Relaxed structures from a DFT study of Ag on Si's site in SiGe (F-43m); an ordered alloy

They can include metastable forms, forms that only their symmetry keeps from distorting, and reference structures, such as a clean host or a free molecule. Many lattices were held, and may come from another functional. Learned potentials proposed many of the starting structures, and made any amorphous part.

A supercell with the defect (1 Ag, 108 Ge and 107 Si atoms, charge -2, net moment 1 μB), relaxed in HSE06:
216
Lattice="-0.0001 0 -16.6403 16.6402 0 0.0001 0 -16.6402 0" pbc="T T T"
Ge 11.095 -16.638 -16.638
Ge 8.32 -13.866 -16.638
Ge 13.872 -13.865 -16.632
Ge 0.003 -11.091 -16.638
Ge 13.869 -2.771 -16.637
Ge 0.001 -0.001 -16.638
Ge 5.548 0.001 -16.638
Si 1.388 -15.253 -15.253
Si 9.709 -12.481 -15.25
Si 6.962 -9.705 -15.283
Si 12.465 -9.703 -15.268
Si 4.164 -6.93 -15.254
Si 9.706 -6.931 -15.257
Si 6.931 -4.16 -15.255
Si 12.485 -4.16 -15.251
Si 1.392 -4.138 -15.276
Si 4.16 -1.384 -15.253
Si 9.708 -1.386 -15.253
Si 6.932 -15.25 -15.25
Si 12.484 -15.252 -15.25
Si 4.154 -12.474 -15.249
Si 15.257 -12.474 -15.244
Si 1.388 -9.704 -15.247
Si 15.262 -6.937 -15.25
Si 15.256 -1.385 -15.246
Ge 2.775 -16.636 -13.861
Ge 8.321 -16.638 -13.866
Ge 13.877 -16.628 -13.858
Ge 0.019 -13.855 -13.859
Ge 5.544 -13.862 -13.862
Ge 11.098 -13.865 -13.863
Ge 2.784 -11.076 -13.853
Ge 8.318 -11.095 -13.867
Ge 13.847 -11.08 -13.885
Ge 0.013 -8.309 -13.854
Ge 5.589 -8.326 -13.906
Ge 11.09 -8.317 -13.868
Ge 2.764 -5.52 -13.895
Ge 8.322 -5.543 -13.868
Ge 13.872 -5.55 -13.863
Ge 0.001 -2.778 -13.863
Ge 5.545 -2.773 -13.865
Ge 11.1 -2.769 -13.866
Si 9.709 -15.252 -12.479
Si 4.15 -15.239 -12.468
Si 15.261 -15.238 -12.47
Si 6.923 -12.47 -12.468
Si 12.487 -12.476 -12.476
Si 1.38 -12.447 -12.457
Si 4.202 -9.665 -12.519
Si 9.705 -9.706 -12.48
Si 15.231 -9.702 -12.498
Si 1.436 -6.921 -12.501
Si 6.935 -6.93 -12.486
Si 12.478 -6.934 -12.477
Si 4.163 -4.167 -12.483
Si 9.707 -4.155 -12.482
Si 15.269 -4.178 -12.467
Si 1.388 -1.388 -12.477
Si 6.931 -1.383 -12.482
Si 12.49 -1.385 -12.478
Ge 2.804 -8.324 -11.183
Ge 0.006 -16.635 -11.088
Ge 5.545 -16.637 -11.092
Ge 8.318 -13.869 -11.094
Ge 13.861 -13.868 -11.072
Ge 2.78 -13.836 -11.073
Ge 5.519 -11.089 -11.089
Ge 11.094 -11.092 -11.091
Ge 16.572 -11.086 -11.125
Ge 8.315 -8.321 -11.094
Ge 13.869 -8.306 -11.086
Ge 0.01 -5.585 -11.087
Ge 5.562 -5.54 -11.083
Ge 11.089 -5.542 -11.094
Ge 2.771 -2.785 -11.092
Ge 8.327 -2.759 -11.096
Ge 13.873 -2.779 -11.093
Ge 11.094 -0.003 -11.094
Si 4.151 -6.957 -9.766
Si 6.954 -15.276 -9.702
Si 12.472 -15.261 -9.702
Si 1.388 -15.238 -9.704
Si 4.18 -12.487 -9.654
Si 9.704 -12.481 -9.706
Si 15.251 -12.465 -9.705
Ag 1.421 -9.686 -9.697
Si 6.921 -9.708 -9.71
Si 12.483 -9.706 -9.704
Si 9.704 -6.933 -9.708
Si 15.229 -6.922 -9.67
Si 1.385 -4.18 -9.71
Si 6.945 -4.148 -9.713
Si 12.459 -4.14 -9.704
Si 4.156 -1.389 -9.708
Si 9.709 -1.385 -9.708
Si 15.257 -1.389 -9.706
Ge 2.773 -16.635 -8.321
Ge 5.574 -13.891 -8.331
Ge 11.087 -13.871 -8.316
Ge 0.017 -13.837 -8.312
Ge 2.802 -11.132 -8.29
Ge 8.312 -11.093 -8.322
Ge 13.866 -11.085 -8.3
Ge 5.512 -8.334 -8.331
Ge 11.092 -8.319 -8.318
Ge 16.537 -8.346 -8.31
Ge 2.76 -5.597 -8.342
Ge 8.311 -5.549 -8.32
Ge 13.839 -5.523 -8.331
Ge 0.002 -2.787 -8.323
Ge 5.534 -2.789 -8.323
Ge 11.079 -2.761 -8.318
Ge 8.326 -0.021 -8.318
Ge 13.871 0.001 -8.317
Si 1.338 -6.977 -6.968
Si 6.915 -6.95 -6.951
Si 4.14 -4.19 -6.954
Si 9.703 -15.261 -6.931
Si 4.161 -15.249 -6.932
Si 15.265 -15.241 -6.942
Si 1.44 -12.489 -6.915
Si 6.931 -12.485 -6.931
Si 12.475 -12.48 -6.933
Si 4.171 -9.761 -6.926
Si 9.702 -9.708 -6.934
Si 15.21 -9.679 -6.892
Si 12.48 -6.932 -6.931
Si 9.702 -4.162 -6.934
Si 15.252 -4.17 -6.934
Si 1.386 -1.39 -6.938
Si 6.923 -1.398 -6.936
Si 12.482 -1.387 -6.933
Ge 0.004 -11.094 -5.573
Ge 2.765 -8.337 -5.582
Ge 8.311 -8.321 -5.55
Ge 0.014 -5.558 -5.553
Ge 5.535 -5.56 -5.56
Ge 2.771 -2.79 -5.56
Ge 5.541 -0.004 -5.551
Ge 2.761 -13.892 -5.519
Ge 8.319 -13.869 -5.547
Ge 13.87 -13.865 -5.548
Ge 5.572 -11.087 -5.524
Ge 11.086 -11.095 -5.542
Ge 13.827 -8.327 -5.508
Ge 11.091 -5.547 -5.549
Ge 8.315 -2.777 -5.548
Ge 13.87 -2.776 -5.548
Ge 0.002 0.001 -5.548
Ge 11.096 -0.001 -5.545
Si 6.93 -15.256 -4.162
Si 12.483 -15.253 -4.16
Si 4.163 -12.484 -4.163
Si 9.705 -12.484 -4.157
Si 15.264 -12.473 -4.169
Si 1.383 -9.71 -4.174
Si 4.143 -6.949 -4.18
Si 9.701 -6.934 -4.164
Si 15.251 -6.934 -4.163
Si 1.381 -4.16 -4.16
Si 6.925 -4.168 -4.17
Si 12.48 -4.161 -4.162
Si 4.157 -1.398 -4.169
Si 9.705 -1.388 -4.161
Si 15.253 -1.386 -4.162
Si 1.391 -15.276 -4.139
Si 6.953 -9.713 -4.141
Si 12.452 -9.707 -4.133
Ge 0 -13.869 -2.774
Ge 5.545 -13.868 -2.774
Ge 11.096 -13.868 -2.772
Ge 2.771 -11.093 -2.782
Ge 8.332 -11.097 -2.757
Ge 13.868 -11.096 -2.774
Ge 0.001 -8.323 -2.779
Ge 5.542 -8.321 -2.785
Ge 11.076 -8.317 -2.76
Ge 2.773 -5.552 -2.784
Ge 8.316 -5.546 -2.78
Ge 13.869 -5.545 -2.775
Ge -0.001 -2.771 -2.772
Ge 5.546 -2.776 -2.78
Ge 11.093 -2.774 -2.775
Ge 2.775 -0.02 -2.765
Ge 8.318 0 -2.775
Ge 13.869 0.001 -2.771
Si 4.16 -15.258 -1.388
Si 9.707 -15.253 -1.386
Si 15.255 -15.252 -1.383
Si 1.387 -12.48 -1.388
Si 6.932 -12.484 -1.386
Si 12.484 -12.481 -1.384
Si 4.158 -9.707 -1.39
Si 9.71 -9.708 -1.384
Si 15.255 -9.707 -1.387
Si 1.387 -6.934 -1.389
Si 6.929 -6.933 -1.395
Si 12.48 -6.932 -1.388
Si 4.159 -4.161 -1.394
Si 9.706 -4.161 -1.388
Si 15.253 -4.159 -1.386
Si 1.385 -1.386 -1.386
Si 6.932 -1.387 -1.388
Si 12.481 -1.387 -1.386
Ge 2.776 -13.867 -0.001
Ge 5.548 -11.094 -0.002
Ge 11.089 -11.095 -0.004
Ge 2.775 -8.319 0.002
Ge 8.333 -8.316 -0.021
Ge 13.869 -8.318 -0.001
Ge 0.001 -5.544 -0.002
Ge 5.545 -5.546 -0.006
Ge 11.096 -5.544 0.001
Ge 2.776 -2.759 -0.016
Ge 8.32 -2.773 -0.001
